DFT results

PBEsol gives randomly placed Mo atoms on Ni sites in NiSi (Pnma) (6.2 per 100 lattice sites, or 12% of the Ni sites) (remark: a cell changed shape, which a film might not allow) a volumetric mass density of 6.19 g cm⁻³ and a volume change relative to the perfect crystal with the same number of lattice sites (uncertainty at least 0.5 percentage points) of 3.6 %.